Calculated properties

HSEsol gives a (100) slab of AgSO4 (silver(II) sulfate) (I-4) (t_film = 11.7 Å) a work function of 7.97 eV.